Formula & Symmetry & Method & Result \\
\hline
Mg(HSO4)2·H2O & P2_1/c & r²SCAN+rVV10 shifted to the HSE06 gap & refractive index at 589 nm (perpendicular to the ab plane) 1.54; refractive index at 589 nm (along a) 1.58; refractive index at 589 nm (along b) 1.58 \\
YPd7Bi2 & I4/mmm & r2SCAN & permittivity at 633 nm (ε1) 1.8; permittivity at 633 nm (ε2) 25 \\
RbAg2VS4 & Ama2 & r²SCAN+rVV10 & electron mass (along c) 3.2 m_e; electron mass (along a) 6.0 m_e; electron mass (along b) 8.2 m_e \\
Ca2ZrRuO6 & P21/c & r2SCAN & electrons per atom (filled shells, Zr 4d) 1.9; band centre from the Fermi level (filled shells, Zr 4d) -5.00 eV; electrons per atom (filled shells, Ru 4d) 5.8; band centre from the Fermi level (filled shells, Ru 4d) -4.08 eV; electrons per atom (filled shells, O 2p) 5.1; band centre from the Fermi level (filled shells, O 2p) -4.15 eV \\
C5H8LiNO4 & P2_12_12_1 & r²SCAN+rVV10 & quadrupole coupling size (N) 3.17 MHz; highest NQR line (N) 2.66 MHz \\
MnCu6Zn & C2/m & r2SCAN & nearest neighbours (Cu–Cu) 2.55 Å; nearest neighbours (Cu–Zn) 2.56 Å; nearest neighbours (Mn–Cu) 2.57 Å \\
La2YRh9 & R-3m & r2SCAN & absorption of a small sphere in water (400 to 700 nm) 12 μm²/μm³; absorption of a small sphere in water (700 to 1350 nm) 3.4 μm²/μm³ \\
LiUSb2S6 & P2_1/c & r²SCAN+rVV10 & electrons per atom (filled shells, U 6d) 2.6; electrons per atom (filled shells, U 5f) 2.8; band centre from the valence band top (filled shells, U 5f) -0.81 eV; electrons per atom (filled shells, Sb 5s) 1.9; band centre from the valence band top (filled shells, Sb 5s) -7.89 eV; electrons per atom (filled shells, Sb 5p) 2.3 \\
NiPdV2O8 & P-3m1 & r²SCAN+U shifted to the HSE06 gap & refractive index at 589 nm (across c) 2.64; refractive index at 589 nm (along c) 2.57 \\
Y4InSn3 & Pmm2 & r2SCAN & states at the Fermi level 0.58 per eV per atom \\
Rb2RhAgH6 & P-3m1 & r2SCAN & volume 16.4 Å³/atom \\
Bi2CuIrO6 & P2_1/c & r2SCAN & sizes of spin moments (with spin-orbit coupling, Cu) 0.46 μB \\
Sc3GeC & Pm-3m & r2SCAN & reflectance (450 nm) 41 %; reflectance (550 nm) 44 %; reflectance (633 nm) 44 %; reflectance (650 nm) 44 % \\
SnV3Br8 & R-3m & r²SCAN+U+rVV10 & formation energy -1.07 eV/atom \\
CaHfPt2 & P4/mmm & r2SCAN & mean Bader charge (Ca) 1.37 e; mean Bader charge (Hf) 1.90 e; mean Bader charge (Pt) -1.64 e \\
Cs2Cu2NpTe4 & C2/m & r²SCAN+rVV10 & electron effective mass 3.00 m_e \\